First-principles data

[r²SCAN+rVV10 shifted to the HSE06 gap] C12H22N10O8 (space group P-1): refractive index at 589 nm (at 28° from b) = 1.60, refractive index at 589 nm (along c) = 1.74, refractive index at 589 nm (at 29° from a) = 2.13
[r²SCAN shifted to the HSE06 gap] Rb2HoYO4 (space group P-3m1): refractive index at 589 nm (across c) = 1.89, refractive index at 589 nm (along c) = 1.83
[r²SCAN+U shifted to the HSE06 gap] Pb2BiFeO6 (space group C2/m): refractive index at 589 nm (along b) = 2.83, refractive index at 589 nm (at 21° from c) = 2.92, refractive index at 589 nm (at 57° from a) = 3.07
[r²SCAN+U+rVV10 shifted to the HSE06 gap] NaNiAl3Cl12 (space group P2_1/c): refractive index at 589 nm (at 13° from c) = 1.64, refractive index at 589 nm (along b) = 1.66, refractive index at 589 nm (at 28° from a) = 1.67
[r²SCAN+rVV10 shifted to the HSE06 gap] Cs2LiAlP2 (space group Ibam): refractive index at 589 nm (along a) = 2.70, refractive index at 589 nm (along b) = 2.65, refractive index at 589 nm (along c) = 2.79
[r²SCAN+rVV10 shifted to the HSE06 gap] Mg2Al2Se5 (space group P-3m1): refractive index at 589 nm (across c) = 2.47, refractive index at 589 nm (along c) = 2.56
[r²SCAN+rVV10 shifted to the HSE06 gap] NaTlPu2Cl8 (space group P2/m): refractive index at 589 nm (at 40° from a) = 1.71, refractive index at 589 nm (along b) = 1.78, refractive index at 589 nm (at 44° from c) = 1.78
[r²SCAN shifted to the HSE06 gap] Tl2AuF8 (space group C2/m): refractive index at 589 nm (perpendicular to the ab plane) = 1.78, refractive index at 589 nm (along a) = 1.91, refractive index at 589 nm (along b) = 2.02